## Ti2IrCu in Cmcm
r²SCAN results
interband ε2 (3 eV): 15
interband ε2 (5 eV): 13

## BaRu2Ga9 in No. 191
r²SCAN results
interband ε2 (3 eV): 18
interband ε2 (5 eV): 9.6

## ScNi2Sn3 in No. 139
r²SCAN results
interband ε2 (3 eV): 15
interband ε2 (5 eV): 8.5

## VAs in No. 187
r²SCAN results
interband ε2 (3 eV): 7.4
interband ε2 (5 eV): 15

## Ti7Al in No. 225
r²SCAN results
interband ε2 (0.5 eV): 91
interband ε2 (0.75 eV): 50
interband ε2 (1 eV): 32
interband ε2 (1.25 eV): 31
interband ε2 (1.5 eV): 25
interband ε2 (2 eV): 19

## Sc3Ni3Ga in No. 63
r²SCAN results
interband ε2 (3 eV): 12
interband ε2 (5 eV): 7.1

## Sc2TiAlN in No. 123
r²SCAN results
interband ε2 (3 eV): 15
interband ε2 (5 eV): 5.8

## SrIn6Sn in Cmmm
r²SCAN results
interband ε2 (3 eV): 5.9
interband ε2 (5 eV): 2.7

## BaCu2Ga5 in Immm
r²SCAN results
interband ε2 (0.5 eV): 66
interband ε2 (0.75 eV): 52
interband ε2 (1 eV): 42
interband ε2 (1.25 eV): 36
interband ε2 (1.5 eV): 38
interband ε2 (2 eV): 29

## CaPd4Zn2Al in No. 166
r²SCAN results
interband ε2 (0.5 eV): 78
interband ε2 (0.75 eV): 36
interband ε2 (1 eV): 20
interband ε2 (1.25 eV): 9.9
interband ε2 (1.5 eV): 9.4
interband ε2 (2 eV): 10

## Zr3Rh4Zn in No. 166
r²SCAN results
interband ε2 (3 eV): 17
interband ε2 (5 eV): 13

## B2 TiCo in No. 221
r²SCAN results
interband ε2 (0.5 eV): 28
interband ε2 (0.75 eV): 23
interband ε2 (1 eV): 9.0
interband ε2 (1.25 eV): 9.7
interband ε2 (1.5 eV): 13
interband ε2 (2 eV): 18